DFT results

SbI3F8 (P-1, No. 2) was studied in DFT (LDA) (remark: doubtful: it includes the strain energy of another functional's geometry), where its ΔH_f equals -1.85 eV per atom.